Computed values

## KCrF6 (space group R-3, rhombohedral), bands: r2scan
constrained RPA (on r2SCAN's bands without spin) results
U_cRPA (frontier d bands): 5.8 eV
cRPA Hund's coupling J for the frontier d bands: 0.44 eV
cRPA U/W ratio of the frontier d bands: 23.34
ratio (cost of electron transfer between two ions)/(orbital broadening by hopping): 19.14

## SmVO3 (space group Pnma), bands: r2scan
constrained RPA (on r2SCAN's bands without spin) results
U_cRPA (frontier d bands): 3.5 eV
cRPA Hund's coupling J for the frontier d bands: 0.42 eV
cRPA U/W ratio of the frontier d bands: 1.89
ratio (cost of electron transfer between two ions)/(orbital broadening by hopping): 1.62

## orthorhombic samarium chromite, bands: r2scan
constrained RPA (on r2SCAN's bands without spin) results
U_cRPA (frontier d bands): 3.4 eV
cRPA Hund's coupling J for the frontier d bands: 0.45 eV
cRPA U/W ratio of the frontier d bands: 2.03
ratio (cost of electron transfer between two ions)/(orbital broadening by hopping): 2.99

## CrTiO4 (space group I4_1md, tetragonal), bands: r2scan
constrained RPA (on r2SCAN's bands without spin) results
U_cRPA (frontier d bands): 2.4 eV
cRPA Hund's coupling J for the frontier d bands: 0.39 eV
cRPA U/W ratio of the frontier d bands: 1.76
ratio (cost of electron transfer between two ions)/(orbital broadening by hopping): 1.04